Computed values

| Compound | Space group | System | Method | Remark | Result |
|---|---|---|---|---|---|
| (0001) face of beta-Si3N4 carrying 6.0 NH2 sites and 6.0 NH sites per nm² | - | band of the rock of CH3 bonded to N (mixed with the antisymmetric N-C stretch of CH3 bonded to N; the 4th highest in wavenumber of 4 such; one mode per cell) at the reacting site after the step N-H* + SiMe3(NMe2) → N-SiMe2(NMe2)* + CH4, in-plane cell area of 1.5 nm² | DFT (PBEsol) | such values missed their lab check in r2SCAN+rVV10; the product may have lower forms | harm. freq. 1039 cm-1 |
| GaN(0001) with 7.6 × 10¹⁴ HCl/cm² adsorbed on an initial termination of 75% Ga–NH2 and 25% Ga–NH3 | - | reaction HCl(g) → HCl(surface, split or whole), surface area of 1.05 nm² per cell | r²SCAN+rVV10 | not checked against measurements; a rebuilt layer, which a real surface needn't reach; the polar slab has an unscreened field | coverage-averaged reaction energy, 0 → this coverage -1.53 eV; average ΔE of reaction over the coverage range from 5.7 per nm² to the present coverage -1.28 eV |
| amorphous InGaZnO4 surface with 6.9 OH groups per nm² | - | band of the Al-O stretch of OH bonded to Al and Zn (mixed with the Al-O stretch of OH bonded to Al and In; one mode per cell) at the reacting site after the step O-AlCl2* + H2O → O-AlCl(OH)* + HCl (earlier: AlCl3 monomer binds at O-H and loses Cl as HCl), in-plane cell area of 1.2 nm² | r²SCAN+rVV10 | one small patch, and a learned potential made the glass; the product may have lower forms | avg. bond length (stretching bonds) 1.789 Å |
| S at the coincidence interface of Mo(110) with Ta-terminated WC-type TaN(0001) | - | one solute atom per 1.05 nm², matched at 15:14 surface cells, rotated by 0.4°, TaN strained by 1.4% and -0.7% | DFT (PBEsol) | the same calculation in r2SCAN missed its lab check; an idealized interface, with no sites tried inside the TaN | change in Griffith work of interfacial separation per solute atom (Rice-Wang, negative if embrittling), solute on the molybdenum fracture surface -3.54 eV |
| H adatom on the Si-terminated (011) facet of RhSi in the MnP structure type, with lattice parameters b < a < c and 8.8 Cl atoms per nm² preadsorbed | - | in-plane cell area 1.58 nm² | r²SCAN+rVV10//rev-vdW-DF2 | the same calculation in rev-vdW-DF2 missed its lab check on clean surfaces | formation energy E_f with respect to gaseous H2 -0.46 eV; E_ads − E_ads(clean surface), positive if weaker -0.08 eV |
| low-cristobalite SiO2(101) (single-silanol coverage: 4.9 nm⁻²) | - | loss peak (mostly the O-H stretch of hydrogen-bonded OH bonded to Si) in the infrared difference spectrum (after less before, reacting groups only, field normal to the surface, 20 cm-1 line width) of the step Zr-O-H* + Hf(NMe2)4 → Zr-O-Hf(NMe2)3* + HNMe2 (earlier: ZrCl4 binds at O-H and loses Cl as HCl, then H2O replaces the grafted group's Cl with OH, releasing HCl (three times)), in-plane cell area of 1.6 nm² | r²SCAN+rVV10 | such values missed their lab check in r2SCAN+rVV10; the product may have lower forms | harm. freq. 3368 cm-1 |
| amorphous In-Ga-Zn oxide (In:Ga:Zn = 3:2:1) | - | O atom (bonded to 1 In, 1 Ga and 1 Zn at 1.81 to 2.18 Å), defect-free, quenched sample 3 | HSE06 on r²SCAN geometries | such values missed their lab check; a learned potential made the glass | C_Q(¹⁷O) 2.78 MHz |
| amorphous In-Ga-O with In:Ga = 1:2 | - | O atom (bonded to 1 In and 2 Ga; 3.71 Å from the defect) at interstitial H (charge +1; as a hydroxyl; nearest metals Ga at 2.4 Å, In at 2.8 Å, Ga at 2.8 Å, In at 3.0 Å and Ga at 3.1 Å) | HSE06 on r²SCAN geometries | such values missed their lab check; a learned potential made the glass | C_Q(¹⁷O) 5.88 MHz |
| monoclinic HfO2 | - | substitutional bromine on the oxygen site, charge 0, spin 1/2, on the O site with 3 Hf at a mean 2.08 Å, about C1 symmetry, nucleus: Hf with 7 O at 2.05 to 2.24 Å, 3.47 Å from the atom with the most spin | r²SCAN on HSE06 geometries | - | Voronoi spin population of the atom 0.013 electrons |
| niobium interstitial in hydrogenated SiCN glass, 39 at.% hydrogen | - | +2 charge state, Fermi level at the middle of the gap, averaged over supercells using the most stable site in each | HSE06 on r²SCAN geometries | not checked against measurements; the glass is a bond-switching model; the glass settled further in some cells | solution energy relative to a free niobium atom -2.53 eV |
| HfZrO4 | Pc | complex of substitutional tungsten on the hafnium site and a missing hafnium atom, polar orthorhombic phase, Hf and Zr in alternate (001) planes, charge -1, spin 1/2, about C1 symmetry, nucleus: W with 7 O at 1.74 to 2.30 Å, part of the defect, 3.67 Å from the atom with the most spin | hybrid DFT (HSE06) | transition-metal guests' couplings missed their lab check; this charge is never the stable one; the isotropic part lacks core polarization; in a test radical the isotropic part was over 25% off the all-electron value | b(¹⁸³W) (hyperfine tensor with A∥ = a + 2b) -0.05 MHz |
| reaction Rh(CH2CHCHCH2)(Cp)* + O* → Rh(cyclo[CCHCHCHCH])(CH2CHCHCH2)* + OH* on Rh(111) precovered with 10.2 O per nm² | - | in-plane cell area 1.57 nm² | RPBE//rev-vdW-DF2 | an adsorbate's ring lies on the surface, and has nearly left its metal; the barrier may be too high, as the path starts above the reactants' lowest state | activation energy E_a (reference: reactants adsorbed separately) 0.41 eV |
| Sb at the coincidence interface of Cu(111) with N-terminated TiN(111) | - | one solute atom per 0.66 nm², matched at 4:3 surface cells, rotated by 30°, TiN strained by -2.4% and -2.4% | DFT (r2SCAN) | not checked against measurements; an idealized interface, with no sites tried inside the TiN | E_seg^FS, solute from a bulk substitutional site in Cu to the Cu fracture surface (negative = binding) -1.94 eV |
| germanium-doped cubic BN (space group F-43m), 6.25% N-site substitution, 5.3×10²¹ cm⁻³ | - | neutral dopants in a periodic supercell, lattice constants fixed at the undoped r2SCAN values, -43m site symmetry, without SOC | TASK on r²SCAN geometries | not checked against measurements; another form is close in energy, and other methods may prefer it; its carriers are neither clearly free nor bound | total spin moment per impurity 0.96 μB; magnetic moment of the germanium atom 0.30 μB; magnetic moment on the atoms neighboring Ge 0.24 μB |
| interstitial H near the interface of amorphous SiO2 on β-Ga2O3(-201) | - | 5.9 Å into the amorphous SiO2 from interface 2, bonded to 1 O at charge +1, bonded to 1 Si at charge -1 | DFT (r2SCAN) | one site in one model; includes a wider rearrangement of the stack; not converged with the cell's size; its depth differs with its charge; the same calculation in HSE06 missed its lab check | (+1/-1) CTL referenced to the VBM of β-Ga2O3 2.48 eV |
| V_Si near the Si3N4/Si(111) interface | - | on the Si side, 1.7 Å from interface 1, site with 4 Si nearest neighbors, Fermi level at the Si valence band maximum, Si reservoir | hybrid DFT (HSE06) | one site in one model; not checked against measurements | formation energy of the -1 charge state 4.34 eV; formation energy of the -2 charge state 5.51 eV |
| AlH(CH3)Cl* on Al-terminated Ni2Al3(10-11) | - | - | optB88-vdW//rev-vdW-DF2 | the same calculation in rev-vdW-DF2 missed its lab check on binding energies | harmonic Gibbs free energy of adsorption at 10 Pa and 200 °C -1.00 eV; harmonic Gibbs free energy of adsorption at 10 Pa and 300 °C -0.74 eV; harmonic Gibbs free energy of adsorption at 10 Pa and 400 °C -0.47 eV |
| polar orthorhombic (Pca21) ZrO2 with In on 6.25% of the cation sites and compensating vacancies on 1.56% of the O sites | - | (001) film at +2% biaxial strain, one quasi-random Zr30In2O63 cell, uniform polarization reversal with the polar and spacer layers swapping roles | r²SCAN+rVV10 | not checked against measurements; the path passes a structure below both polar states; the band's highest image may be no saddle | ΔE_sw (switching barrier) 23.1 meV per formula unit |
| Pt diffusion along the Cu(111)/Si-terminated 3C-SiC(111) coincidence interface | - | 13:9 supercell match, relative rotation 13.9°, with the strain (-1.4% and -1.4%) applied to SiC | DFT (r2SCAN) | this method missed its lab check; an idealized interface | Q = E_f + E_m along [-101] (E_f = 0 if no defect must form) 2.14 eV; Q = E_f + E_m along [1-21] (E_f = 0 if no defect must form) 2.14 eV; activation energy in the easiest direction minus the bulk value -0.17 eV; activation energy of the triple product sδD_gb minus that of bulk diffusion (easiest direction) -0.67 eV |
| reaction Ni(Me-amd)2* + O* → Ni(Me-amd)* + CH3NC(CH3)(O)NCH3* on Ni(111) | - | Me-amd: N,N'-dimethylacetamidinate | rev-vdW-DF2 | this method puts whole depositions too far uphill | ΔE of reaction with adsorbates at infinite separation 1.55 eV |
| β-ZrF4(100) with one extra ZrF4 unit | - | reaction Zr* + 4 F* + 2 Si(CH3)3(OCH3)(g) → ZrF2(OCH3)2(g) + 2 SiF(CH3)3(g) at the added Zr atom (originally bonded to 6 F), surface area of 1.54 nm² per cell | RPBE//r²SCAN+rVV10 | r2SCAN+rVV10 missed its lab check on which materials etch | net reaction energy per atom removed -0.51 eV |
| Ge(100)-(2×1) with one Cl on each dimer atom and adsorbed MoCl5 | - | molecularly adsorbed at 0.78 per nm² | r²SCAN+rVV10 | not checked against measurements | adsorption energy E_ads (negative = exothermic) -0.40 eV |
| a-InGaZnO (In:Ga:Zn = 4:1:1) | - | Zn atom (neighbours O at 1.86, 1.91, 2.01 and 2.17 Å; nearest metal In at 3.10 Å; 3.87 Å from the defect) at interstitial H (charge +1; as a hydroxyl; nearest metals Ga at 2.7 Å, Ga at 2.7 Å, In at 2.8 Å, In at 2.8 Å and In at 3.0 Å) | HSE06 ΔSCF on r²SCAN geometries | not checked against measurements; a learned potential made the glass; without the cell's charged background, about 0.2 eV higher per unit of positive charge | Zn 2p BE shift vs. mean Zn BE of the defect-free film -0.47 eV |
| bare hexagonal La2O3(0001) | - | band of the symmetric Si-C stretch of CH3 bonded to Si (one mode per cell) at the reacting site after the step SiMe3(NMe2) → SiMe3* + NMe2*, in-plane cell area of 1.2 nm² | r²SCAN+rVV10 | the product may have lower forms | avg. bond length (stretching bonds) 1.872 Å; Cartesian harmonic force constant k coupling the two atoms along their bond 14.2 eV/Å² |
| aqueous Ge(SiH3)(OH)2-SiH3 + HF reaction (Ge–Si cleavage, SiGe cluster model) | - | 4 additional explicit water molecules, 1 M etchant, direct pathway without adduct formation | PBE0-D3(BJ)/SMD//B3LYP-D4 | this method missed its lab check; the change with temperature is unreliable; ωB97M-V's barriers for Ge and SiGe are far above those from measured etch rates | log10(k_Eyring/s⁻¹) per bond at 80 °C with 1 mol/L etchant -10.2 |
| amorphous-phase Ta36Al54C10 | - | quenched from the melt | LDA on PBEsol geometries | a learned potential made the glass | density of states at the Fermi level 0.45 states/(eV atom) |
| intermediate in the aqueous cleavage of the Si-O bond of Si(OH)2-O in the ring Si(OH)2O(SiH2O)3 (a cluster model of SiO2) by water (helped by NH3) | - | 3 further explicit waters, etchant at 1 mol/L, associative path; at this point: adduct | ωB97M-V/SMD//B3LYP-D4 | - | Wiberg bond order (WBO) of the silicon–oxygen bond to the leaving group 0.54; partial charge on the central Si from IAO population analysis 1.86 e; partial charge on the leaving oxygen from intrinsic atomic orbital analysis -1.02 e |
| zinc-blende GaAs | F-43m | substitutional tungsten on the gallium site, charge +1, spin 1, about Td symmetry, nucleus: W with 4 As at 2.46 Å, part of the defect and with the most spin | DD-PBE0 on HSE06 geometries | - | Voronoi spin population of the atom 1.531 electrons |
| loss of one Br atom from adsorbed MoBr4 to the Mo(110) surface, leaving MoBr3* and Br*, at an aluminum precoverage of 14.3 atoms per nm² | - | in-plane cell area 1.12 nm² | RPBE//rev-vdW-DF2 | - | transition-state energy referenced to the vapour-phase reactant -1.92 eV |
| a-InGaZnO (In:Ga:Zn = 3:1:1) | - | O atom (bonded to 3 In at 2.05 to 2.09 Å), defect-free, melt-quenched sample 6 | HSE06 on r²SCAN geometries | such values missed their lab check; a learned potential made the glass | C_Q(¹⁷O) 3.96 MHz |
| second intermediate in the aqueous cleavage of the Si-N bond of SiF2-NH in the ring SiF2NH(SiH2NH)3 (a cluster model of silicon nitride) by H3PO4 | - | 3 further explicit waters, etchant at 1 mol/L, associative path; at this point: adduct | ωB97M-V/SMD//B3LYP-D4 | - | Wiberg bond order (WBO) of the silicon–nitrogen bond to the leaving group 0.54; partial charge on the central Si from IAO population analysis 1.90 e; partial charge on the leaving nitrogen from intrinsic atomic orbital analysis -0.96 e; Wiberg index of the Si–O bond just formed 0.51 |
| (110) NiF2 | - | reaction Ni(py)* + 2 F* → Ni vacancy + NiF2(py)(g) (py = pyridine) at a top Ni atom (originally bonded to 5 F), surface area of 1.20 nm² per cell | rev-vdW-DF2//r²SCAN+rVV10 | not checked against measurements | etch product desorption energy 4.67 eV |